r²SCAN-D4//ωB97X-D3(BJ) run on gas-phase dissociation InEtCl → InCl + C2H5 (remark: not checked against measurements) finished: bond strength (BDE, 0 K) = 0.43 eV
r²SCAN-D4//ωB97X-D3(BJ) run on the gas-phase dissociation ScF3 → ScF2 + F (remark: not checked against measurements) finished: bond strength (BDE, 0 K) = 6.78 eV
PBE0-D3(BJ)//ωB97X-D3(BJ) run on the gas-phase dissociation V(NEtMe)2 → V(NEtMe) + NEtMe (remark: not checked against measurements) finished: bond strength (BDE, 0 K) = 3.07 eV
CCSD(T)//ωB97X-D3(BJ) run on the gas-phase dissociation Si(O)H(OH) → SiO(OH) + H (remark: not checked against measurements) finished: bond strength (BDE, 0 K) = 3.77 eV
B2GP-PLYP-D3(BJ)//ωB97X-D3(BJ) run on bond scission in a free RhH(OAc)2 molecule to form RhH(OAc) and OAc (remark: not checked against measurements) finished: bond strength (BDE, 0 K) = 4.15 eV
r²SCAN-D4//ωB97X-D3(BJ) run on gas-phase dissociation Fe(CO)3(CNMe) → Fe(CO)2(CNMe) + CO, CNMe: methyl isocyanide (remark: not checked against measurements; a ground state's spin is unsure) finished: bond strength (BDE, 0 K) = 1.67 eV
r²SCAN-D4//ωB97X-D3(BJ) run on gas-phase dissociation B(CH2SiMe3)Cl2 → BCl2 + CH2SiMe3 (remark: not checked against measurements) finished: bond strength (BDE, 0 K) = 4.30 eV
B2GP-PLYP-D3(BJ)//ωB97X-D3(BJ) run on gas-phase dissociation SiPhF2 → SiF2 + Ph (remark: not checked against measurements) finished: bond strength (BDE, 0 K) = 2.28 eV
B2GP-PLYP-D3(BJ)//ωB97X-D3(BJ) run on the gas-phase dissociation Pt(CO)2(SMe2) → Pt(CO)(SMe2) + CO (remark: not checked against measurements) finished: bond strength (BDE, 0 K) = 0.91 eV
r²SCAN-D4//ωB97X-D3(BJ) run on gas-phase dissociation Sn(NEtMe)4 → Sn(NEtMe)3 + NEtMe (remark: not checked against measurements) finished: bond strength (BDE, 0 K) = 1.93 eV
ωB97M-V//ωB97X-D3(BJ) run on the gas-phase dissociation SiHFCl2 → SiFCl2 + H (remark: not checked against measurements) finished: bond strength (BDE, 0 K) = 4.04 eV
B2GP-PLYP-D3(BJ)//ωB97X-D3(BJ) run on vapor-phase elimination of atomic I from SiOI2 to give SiOI (remark: not checked against measurements) finished: bond strength (BDE, 0 K) = 2.70 eV
ωB97M-V//ωB97X-D3(BJ) run on gas-phase dissociation Ge(allyl)Me3 → GeMe3 + allyl (remark: not checked against measurements) finished: bond strength (BDE, 0 K) = 2.78 eV
B2GP-PLYP-D3(BJ)//ωB97X-D3(BJ) run on the gas-phase dissociation C3F3 → CF2C + CF, parent molecule: trifluoropropargyl radical (remark: not checked against measurements) finished: bond strength (BDE, 0 K) = 5.33 eV
PBE0-D3(BJ)//ωB97X-D3(BJ) run on vapor-phase elimination of atomic H from WHCl3 to give WCl3 (remark: not checked against measurements) finished: bond strength (BDE, 0 K) = 2.73 eV
r²SCAN-D4//ωB97X-D3(BJ) run on vapor-phase elimination of atomic O from Ru(O)H2 to give RuH2 (remark: not checked against measurements) finished: bond strength (BDE, 0 K) = 5.50 eV
CCSD(T)//ωB97X-D3(BJ) run on vapor-phase elimination of atomic Br from SiH2Br to give SiH2 (remark: not checked against measurements) finished: bond strength (BDE, 0 K) = 2.93 eV
r²SCAN-D4//ωB97X-D3(BJ) run on vapor-phase elimination of atomic Cl from AuCl(CO) to give Au(CO) (remark: not checked against measurements) finished: bond strength (BDE, 0 K) = 4.68 eV
ωB97M-V//ωB97X-D3(BJ) run on vapor-phase elimination of atomic F from NbF3 to give NbF2 (remark: not checked against measurements; a ground state's spin is unsure) finished: bond strength (BDE, 0 K) = 5.72 eV
CCSD(T)//ωB97X-D3(BJ) run on the gas-phase dissociation InCl(OEt) → InCl + OEt (remark: not checked against measurements; a structure keeps a stray imaginary mode) finished: bond strength (BDE, 0 K) = 1.05 eV
CCSD(T)//ωB97X-D3(BJ) run on bond scission in a free YI2(OH) molecule to form YI2 and OH (remark: not checked against measurements) finished: bond strength (BDE, 0 K) = 5.69 eV
PBE0-D3(BJ)//ωB97X-D3(BJ) run on gas-phase dissociation LaCl3(OMe2) → LaCl3 + Me2O (remark: not checked against measurements) finished: bond strength (BDE, 0 K) = 1.16 eV
B2GP-PLYP-D3(BJ)//ωB97X-D3(BJ) run on the gas-phase dissociation AlH(OtBu) → AlH + OtBu (remark: not checked against measurements) finished: bond strength (BDE, 0 K) = 3.61 eV
B2GP-PLYP-D3(BJ)//ωB97X-D3(BJ) run on gas-phase dissociation Si(SiMe3)F2 → SiF2 + SiMe3 (remark: not checked against measurements) finished: bond strength (BDE, 0 K) = 1.43 eV
PBE0-D3(BJ)//ωB97X-D3(BJ) run on vapor-phase elimination of atomic Cl from MoF2Cl to give MoF2 (remark: not checked against measurements) finished: bond strength (BDE, 0 K) = 4.15 eV
ωB97M-V//ωB97X-D3(BJ) run on vapor-phase elimination of atomic O from PbOCl to give PbCl (remark: not checked against measurements) finished: bond strength (BDE, 0 K) = 2.63 eV
PBE0-D3(BJ)//ωB97X-D3(BJ) run on gas-phase dissociation AsMe2(NCO) → AsMe2 + NCO (remark: not checked against measurements) finished: bond strength (BDE, 0 K) = 3.48 eV
B2GP-PLYP-D3(BJ)//ωB97X-D3(BJ) run on the gas-phase dissociation CHF2CHF2 → CHF2 + CHF2, parent molecule: 1,1,2,2-tetrafluoroethane (remark: not checked against measurements) finished: bond strength (BDE, 0 K) = 3.87 eV
r²SCAN-D4//ωB97X-D3(BJ) run on vapor-phase elimination of atomic F from NbF2Cl to give NbFCl (remark: not checked against measurements) finished: bond strength (BDE, 0 K) = 5.92 eV
B2GP-PLYP-D3(BJ)//ωB97X-D3(BJ) run on the gas-phase dissociation TeH(SiH3) → Te(SiH3) + H (remark: not checked against measurements) finished: bond strength (BDE, 0 K) = 2.62 eV
ωB97M-V//ωB97X-D3(BJ) run on the gas-phase dissociation La(iPr-fmd) → La + iPr-fmd, iPr-fmd: N,N'-diisopropylformamidinato (remark: not checked against measurements; a ground state's spin is unsure; an atom's spin-orbit lowering may be too small) finished: bond strength (BDE, 0 K) = 4.51 eV
B2GP-PLYP-D3(BJ)//ωB97X-D3(BJ) run on bond scission in a free Ru(OH)4 molecule to form Ru(OH)3 and OH (remark: not checked against measurements) finished: bond strength (BDE, 0 K) = 2.92 eV